DFT results

We ran DFT-r2SCAN on the (110) surface of LaIrP (space group I41md) (7.3 Å film) and found that its surface energy is 1.1 J/m2.
When a (1 1 0) slab of zinc-blende AlAs (space group F-43m) (t_film = 16.1 Å) is calculated with WC (remark: doubtful: it includes the strain energy of another functional's geometry), the surface energy is 0.8 J/m2.
We ran MACE-MPA-0 (machine-learned potential) on a (10-10) slab of NiAgCu2 (space group P-3m1) (t_film = 6.9 Å) and found that its surface energy is 1.0 J/m2.
We ran DFT-PBEsol on a (11-20) slab of CuBi (space group P63/mmc) (t_film = 8.7 Å) and found that its surface energy is 0.7 J/m2.
When the (010) surface of B5N2P3 (space group Imm2) (14.8 Å film) is calculated with DFT-PBE, the surface energy is 1.6 J/m2.
When a (11-20) slab of SnGeSeTe (space group R3m) (t_film = 8.4 Å) is calculated with DFT-PBEsol, the surface energy is 0.3 J/m2.
We ran PET-OMAD-S (machine-learned potential) on a (1 0 0) slab of TeSe (space group C2) (t_film = 11.1 Å) and found that its surface energy is 0.5 J/m2.
When a (1 1 0) slab of rock-salt LiCl (t_film = 16.1 Å) is calculated with PBE+D3 (remark: doubtful: it includes the strain energy of another functional's geometry), the surface energy is 0.6 J/m2.
We ran DFT-r2SCAN on the (100) surface of LaFeSi (space group P4/nmm) (12.1 Å film) (remark: doubtful) and found that its surface energy is 1.5 J/m2.
We ran RPBE on the (11-20) surface of BeGeAs2 (space group R3m) (3.9 Å film) (remark: doubtful: it includes the strain energy of another functional's geometry) and found that its surface energy is 0.4 J/m2.
We ran DFT-PBEsol on a (0 0 1) slab of HfTi4N5 (space group Immm) (t_film = 22.7 Å) and found that its surface energy is 3.0 J/m2.
When a (11-20) slab of wurtzite GaP (space group P63mc) (t_film = 3.9 Å) is calculated with MACE-MPA-0 (machine-learned potential), the surface energy is 0.6 J/m2. In the lab, GaP (zinc-blende, F-43m) shows a surface energy of 1.9 J/m² ((110) face).